Compound & System & Method & Remark & Result \\
\hline
interstitial O in amorphous In-Ga-Zn oxide (In:Ga:Zn = 5:1:3) & at a site where it rests at charge 0 as a peroxide ion, with O bonded to Zn at 1.97 Å, In at 2.35 Å, and O bonded to In at 2.11 Å, In at 2.16 Å & DFT (r2SCAN) & a learned potential made the glass; not checked against measurements, and a related check on crystals missed; a single hole may be bound too weakly; one site in one model & transition level below conduction band (0/-1) 0.61 eV; transition level below conduction band (-1/-2) 0.40 eV; transition level above valence band (0/-1) 0.36 eV; transition level above valence band (-1/-2) 0.56 eV \\
interstitial O in a-InGaZnO₄ at a reduced density of 5.24 g/cm³ & peroxide site, bond lengths at q = 0: O(1)–Ga 1.89 Å, O(1)–Zn 2.11 Å, O(2)–Ga 1.93 Å, O(2)–Zn 2.18 Å & DFT (r2SCAN) & a learned potential made the glass; not checked against measurements, and a related check on crystals missed; the RPA puts such levels lower in energy; one site in one model & transition level below conduction band (0/-2) 0.96 eV \\
interstitial H in a non-crystalline In-Ga-Zn mixed oxide (In:Ga:Zn = 1:4:1 by moles of metal) & number of atoms: 174, sample index: 8 & HISS & a learned potential made the glass; not checked against measurements & transition level below conduction band (+1/-1, between each charge's most stable site, counting only the hydride at -1) -0.16 eV; transition level below conduction band (+1/-1, between each charge's most stable site) 0.09 eV \\
N_O in amorphous In-Zn oxide (In:Zn = 2:1) & O site originally coordinated by three In atoms at 2.04, 2.05 and 2.11 Å & hybrid DFT (HSE06) & a learned potential made the glass; not checked against measurements, and a related check on crystals missed; a single hole may be bound too weakly; one site in one model & transition level below conduction band (0/-1) 0.47 eV; transition level above valence band (0/-1) 1.42 eV \\